DFT results

formula; system; functional; remark; ¹⁷O quadrupolar coupling constant C_Q [MHz]
a-InGaZnO₄ model prepared by cooling at 270 K/ps; "O atom (bonded to 1 In, 1 Ga and 2 Zn; 3.96 Å from the defect) at interstitial H (charge +1; as a hydroxyl; nearest metals Ga at 2.3 Å, Ga at 2.7 Å, Zn at 2.7 Å, In at 2.8 Å and Zn at 3.0 Å)"; LAK on r2SCAN geometries; "such values missed their lab check; a learned potential made the glass"; -2.86